DFT results

According to ωB97M-V//r2SCAN+rVV10, the reaction [C2H5O]* + Ru(EtCp)2 → EtCp* + [C2H5O]Ru(EtCp) (Ru(EtCp)2 = bis(ethylcyclopentadienyl)ruthenium) at a full inhibitor layer of ethanol (bound by EtOH + OH* → C2H5O* + H2O; 4.5 per nm²), less one molecule per cell, on monoclinic ZrO2(-111), hydroxylated (4.5 bridging OH per nm²) (supercell area of 1.33 nm²) (remark: not checked against measurements; a higher saddle may lie on the way; from a constrained structure, not a true saddle; the constraint may raise the top) has a transition-state energy (relative to the separated reactants) of 3.30 eV and an activation barrier (from the adsorbed state) of 4.36 eV.